{"compound": "In4NAs3", "space_group": "P-4m2, tetragonal", "system": "Va_In[0] (next to 4 As), 32-atom cell, chemical potentials of the pure elements", "method": "PET-OMat-S (machine-learned potential)", "formation enthalpy [eV]": 2.7}
{"compound": "Au2Cu8Si", "space_group": "C2/m", "system": "(100) surface, 12.7 Å film", "method": "r²SCAN+SOC", "workfunction [eV]": 4.7}